{"compound": "tetragonal In3GaTe4", "space_group": "I422, #97", "method": "PBE", "formation energy [eV/atom]": -0.2}
{"compound": "Ba2ZrTiO6", "space_group": "P4mm", "method": "MACE-MPA-0+D3(BJ) (machine-learned potential)", "formation energy [eV/atom]": -3.4}
{"compound": "monoclinic GaAlAs2", "space_group": "Cm, #8", "method": "PBE+D3(BJ)", "remark": "doubtful: it includes the strain energy of another functional's geometry", "formation energy [eV/atom]": -0.4}
{"compound": "SbAsI6", "space_group": "R3", "method": "r2SCAN+rVV10", "remark": "doubtful: it includes the strain energy of another functional's geometry", "formation energy [eV/atom]": -0.6}
{"compound": "tetragonal ZrGa3", "space_group": "I4/mmm, #139", "method": "SevenNet-0 (machine-learned potential)", "formation energy [eV/atom]": -0.5}
{"compound": "orthorhombic Fe3Co5Pt8", "space_group": "Amm2, #38", "method": "PBEsol", "formation energy [eV/atom]": -0.1}
{"compound": "rhombohedral Zn5Se2Te3", "space_group": "R3m, #160", "method": "PBE", "remark": "doubtful: it includes the strain energy of another functional's geometry", "formation energy [eV/atom]": -0.5}
{"compound": "trigonal Sc2InN3", "space_group": "P-3m1, #164", "method": "PBEsol", "remark": "doubtful: it includes the strain energy of another functional's geometry", "formation energy [eV/atom]": -1.3}
{"compound": "AlIn3Ga2N6", "space_group": "P1", "method": "MACE-MPA-0+D3(BJ) (machine-learned potential)", "formation energy [eV/atom]": -0.5}
{"compound": "HfSiS", "space_group": "P4/nmm", "method": "PBEsol", "formation energy [eV/atom]": -1.3}
{"compound": "phase III potassium nitrate", "experiment": "KNO3 (niter, Pnma): formation enthalpy = -117.76 kcal/mol (298 K)", "method": "SevenNet-0 (machine-learned potential)", "formation energy [eV/atom]": -1.1}
{"compound": "AgZn3", "space_group": "P-6m2", "experiment": "AgZn3 (P63/mmc): formation enthalpy = -21.8 kJ/mol, or -0.0564 eV/atom (298 K)", "method": "PBE", "formation energy [eV/atom]": 0.0}
{"compound": "orthorhombic W3MoGe2Si6", "space_group": "Imm2, #44", "method": "PET-OMat-S (machine-learned potential)", "formation energy [eV/atom]": -0.2}
{"compound": "tetragonal Fe2PtNi9", "space_group": "P4/mmm, #123", "method": "PBEsol", "formation energy [eV/atom]": -0.1}
{"compound": "CrB-type YGe", "space_group": "Cmcm, #63", "method": "PET-MAD-S 1.6 (machine-learned potential)", "formation energy [eV/atom]": -1.0}
{"compound": "trigonal Hf3Zr2TiC3N3", "space_group": "P31m, #157", "method": "rev-vdW-DF2", "remark": "doubtful: it includes the strain energy of another functional's geometry", "formation energy [eV/atom]": -1.4}
{"compound": "tetragonal Y2Bi3SbO8Br2", "space_group": "I4mm, #107", "method": "MACE-MPA-0+D3(BJ) (machine-learned potential)", "formation energy [eV/atom]": -2.3}
{"compound": "PdNiGeSi", "space_group": "Pmm2", "method": "r2SCAN", "remark": "doubtful: it includes the strain energy of another functional's geometry", "formation energy [eV/atom]": -0.3}
{"compound": "rhombohedral CsBrF6 (cesium hexafluorobromate)", "space_group": "R-3, #148", "method": "PBE", "remark": "doubtful: it includes the strain energy of another functional's geometry", "formation energy [eV/atom]": -1.5}
{"compound": "hexagonal CO2 (carbon dioxide)", "space_group": "P6222, #180", "method": "PBEsol", "formation energy [eV/atom]": -0.7}
{"compound": "cubic TaNb3C4", "space_group": "Pm-3m, #221", "method": "PET-MAD-S 1.6 (machine-learned potential)", "formation energy [eV/atom]": -0.7}
{"compound": "TiGeSi", "space_group": "C2/c", "method": "PBEsol", "formation energy [eV/atom]": -0.6}
{"compound": "orthorhombic SnSi3", "space_group": "Pmma, #51", "method": "r2SCAN", "remark": "doubtful: it includes the strain energy of another functional's geometry", "formation energy [eV/atom]": 0.1}
{"compound": "monoclinic CoNiGeSi", "space_group": "P21, #4", "method": "LDA", "remark": "doubtful: it includes the strain energy of another functional's geometry", "formation energy [eV/atom]": -0.3}
{"compound": "rhombohedral HfZr4N5", "space_group": "R-3m, #166", "method": "PET-OMat-S (machine-learned potential)", "formation energy [eV/atom]": -1.8}
{"compound": "trigonal Ge2Bi2Se5", "space_group": "P-3m1, #164", "system": "2D sheet, 1L", "method": "r2SCAN+rVV10", "formation energy [eV/atom]": -0.3}
{"compound": "monoclinic HfZr2TiSi4", "space_group": "Pm, #6", "method": "PBE", "formation energy [eV/atom]": -0.9}
{"compound": "Heusler Ru2TiSn", "method": "PBEsol", "formation energy [eV/atom]": -0.6}
{"compound": "monoclinic KNaTiO3", "space_group": "C2/c, #15", "method": "SevenNet-0 (machine-learned potential)", "formation energy [eV/atom]": -2.5}
{"compound": "monoclinic CoIrCl6", "space_group": "C2, #5", "method": "LDA", "remark": "doubtful: it includes the strain energy of another functional's geometry", "formation energy [eV/atom]": -0.8}
{"compound": "half-Heusler LuPtBi", "space_group": "F-43m, #216", "method": "PBE", "remark": "doubtful: it includes the strain energy of another functional's geometry", "formation energy [eV/atom]": -0.9}
{"compound": "CaCu4Pt", "space_group": "P-6m2", "method": "PET-OMAD-S (machine-learned potential)", "formation energy [eV/atom]": -0.3}